Computed values

N_O defect near the Al2O3-on-Al0.25Ga0.75N(0001) interface, 2.8 Å into the amorphous Al2O3 from interface 1, the Ga face, (0001), of Al0.25Ga0.75N against Al2O3, at a site bonded to 4 Al by DFT-HSE06 (remark: one site in one model; includes a wider rearrangement of the stack; its depth differs with its charge; this method missed its lab check; includes rebonding) → 1D configuration coordinate offset ΔQ, charge states +1/-1 13.8 amu^½ Å
wurtzite AlN (P6_3mc), Li-Ge pair (LiAl–GeAl), charge 0, spin 1/2, about Cs symmetry, nucleus: N with 3 Al at 1.89 Å and 1 Li at 2.33 Å, with the most spin by PBEsol on HSE06 geometries → ¹⁴N isotropic hyperfine coupling constant 13.6 MHz, ¹⁴N anisotropic hyperfine constant b (A∥ = a + 2b) 25.6 MHz, e²Qq/h (¹⁴N) 3.89 MHz, site spin magnetisation (Voronoi-cell integration) 0.551 electrons
bare Ru(0001), band of the rock of CH3 bonded to C (2 modes per cell) at the reacting site before the step Et* → CH2=CH2* + H* (earlier: Et is adsorbed alone), 1.0 nm² cell by DFT-PBEsol (remark: such values missed their lab check in r2SCAN+rVV10) → intensity-weighted band centre (harmonic) 980 cm-1
extra carbon atom in an interstitial position near the (001) Si/SiO2 boundary (atomistic model 2), 1.3 Å into the Si from interface 1, bonded to 3 Si at charge +1, bonded to 3 Si at charge -2, Fermi level at the VBM of Si, against graphite by DFT-HSE06 (remark: one site in one model; its rebonding leaves an atom further out short of a bond; not checked against measurements) → defect formation energy in charge state -2 5.13 eV
alpha-GaN, F-P pair (F_i–P_N), charge +3, C1 symmetry, atom: the defect's F, with 3 Ga as neighbours by DFT-r2SCAN (remark: the structure may be metastable in r2SCAN) → Einstein frequency along the stiffest axis (all other atoms fixed) 442 cm-1, middle principal Einstein frequency of the atom with the rest of the lattice held fixed 247 cm-1, lowest vibrational wavenumber from the single-atom partial Hessian (all other atoms frozen) 220 cm-1
a Si vacancy with added H near the interface of Si4O5N2 on Si(001), 3.4 Å into the Si from interface 1 by DFT-r2SCAN (remark: one site in one model; a nearby site is lower; a lower state of another sort isn't counted; not checked against measurements) → energy cost of moving the bound H to an interstitial site 5.5 Å into the Si when the Fermi level lies at the Si conduction band minimum (CBM) 2.31 eV
F-terminated α-quartz SiO2(0001) (9.7 F/nm²), etch step (*O)SiF3 + CF4(g) → *OCF3 + SiF4(g) (CF4 breaking the last Si-O back bond; once the site has reacted with 1 HF), 1.44 nm² cell by rev-vdW-DF2//r2SCAN+rVV10 (remark: not checked against measurements) → binding energy of the reactant to the surface (negative if bound) -0.15 eV, reaction energy ΔEr (free reactants → free products) 0.05 eV, adsorbed product complex energy with respect to the isolated reactants -0.12 eV, desorption energy E_des of the volatile product 0.17 eV
reaction Ir(EtCp)(CO)2* → Ir(CO)2* + (EtCp)* on Ir(111) precovered with 7.4 O per nm², 1.61 nm² cell by rev-vdW-DF2 (remark: this method missed its lab check on clean surfaces' barriers) → intrinsic activation energy of the surface step, from the adsorbed reactant 0.44 eV, apparent activation barrier, referenced to the gas-phase reactant -1.58 eV, TS energy shift, covered minus clean surface, gas-referenced 1.67 eV